Simulation summary

InGa₄N₂As₃ (R3m)
functional: PET-MAD-S 1.6 (machine-learned potential)
cell volume per atom: 18.9 Å³/atom

Ga₄AlInN₆ (Cmmm), under uniaxial strain of -0.8% in the [001] direction
functional: r2SCAN
strain energy: 0.488 meV atom⁻¹
σ (uniaxial, tension positive): -2.014 GPa

RbBeP (P6₃/mmc)
functional: revTPSS
electron effective mass m*: 0.36 mₑ

monoclinic Ga2S3 (Cc), +3.6% biaxial strain in the (001) plane
functional: PBEsol
remark: doubtful: two programs disagree under PBEsol
directional harmonic mean hole mass ⟨1/m_h*⟩⁻¹: 1.199 mₑ
strain energy: 8.898 meV atom⁻¹

Cs₆H₄ClF (C2/m)
functional: r2SCAN
remark: doubtful
directional harmonic mean hole mass ⟨1/m_h*⟩⁻¹: 1.779 mₑ

Sn₆Te₅Se (C2/m)
functional: B1WC
calculated bandgap energy: 0.20 eV

Al6AsN5 (P31m)
functional: r2SCAN
elastic tensor component C33: 343.1 GPa
elastic tensor component C44: 94.93 GPa
Hill-averaged Poisson ratio: 0.250
aggregate compressional wave velocity V_P: 9.372 km s⁻¹
S-wave velocity of the polycrystalline material: 5.412 km s⁻¹
elastic Debye temperature θ_D: 783.4 K

wurtzite AlN (P63mc), +3% shear strain between [1-100] and [11-20]
functional: HSE06
calculated minimum direct energy gap: 5.611 eV
strain energy: 3.896 meV atom⁻¹
shear stress τ: 3.990 GPa
expt.: unstrained AlN (P63mc): band gap = 6.02 eV

SnIn2Se2Te2 (Imm2)
functional: GAM
remark: doubtful: it includes the strain energy of another functional's geometry
ΔH_f: -0.05 eV/atom

Zr3TiS8 (R-3m), at 1 GPa
functional: r²SCAN0
calculated bandgap energy: 2.12 eV

Au₂Pd₄Sn₃ (P1̄)
functional: PBEsol
density ρ: 12.25 g cm⁻³
average nearest-neighbor distance ⟨d_NN⟩: 2.741 Å
a-axis lattice constant: 4.677 Å
lattice parameter b: 4.790 Å
c: 8.271 Å
mean first-shell distance at the Pd site: 2.913 Å

antifluorite dilithium sulfide
functional: PBEsol+D3
Hill-averaged Poisson ratio: 0.197
aggregate compressional wave velocity V_P: 7.410 km s⁻¹
S-wave velocity of the polycrystalline material: 4.554 km s⁻¹
elastic Debye temperature θ_D: 608.8 K

PbMnWO6 (P312)
functional: PBEsol
compression modulus: 107 GPa

Pt₃HgIn₂ (P4/mmm), +3% (001) biaxial strain
functional: PBEsol
remark: doubtful
strain energy: 2.961 meV atom⁻¹

Sr₂NbO₄ (I4/mmm)
functional: SCAN+rVV10
average DOS within approximately ±0.2 eV of the Fermi level: 0.405 states/eV per atom

CsKLaBiS₄ (P2/m)
functional: HSE06
remark: doubtful
electron effective mass m*: 0.44 mₑ

Hf₂TaSe₄Te₂ (C2/m)
functional: rev-vdW-DF2
cell volume per atom: 25.8 Å³/atom

HfO2 (Pa-3)
functional: PBEsol
electron effective mass m*: 0.64 mₑ

BaAg₂Pd (Cmcm), +1.6% (100) biaxial strain
functional: PET-MAD-S 1.6 (machine-learned potential)
cell volume per atom: 25.3 Å³/atom

YTaN₂ (P3m1), P3m1 site ordering, fraction of unlike pairs = 12%
functional: r2SCAN
ΔH_f: -1.42 eV/atom

BaSr2CaTe4 (P2/m)
functional: r2SCAN
ΔH_f: -2.00 eV/atom

SrSn₂Se₃ (Immm), under uniaxial strain of -2.4% in the [010] direction
functional: HSE06
calculated minimum direct energy gap: 1.002 eV
strain energy: 7.013 meV atom⁻¹
σ (uniaxial, tension positive): -3.358 GPa

SrNbF₆ (Fm3̄m)
functional: PET-MAD-S 1.6 (machine-learned potential)
cell volume per atom: 21.3 Å³/atom

Nb₄RuCo₄Ni (P4/mmm)
functional: PBEsol
cell volume per atom: 13.5 Å³/atom